First-principles data

formula  space group  case  theory  ⟨dNN⟩ [Å]  shortest Ge–neighbor distance in the first coordination shell [Å]  longest Ge bond length in the first coordination shell [Å]
Zr4GeSb7  Pm  (001)-plane biaxial strain: +1.6%, cell clamped out of plane  DFT (r2SCAN)  2.972  2.821  3.118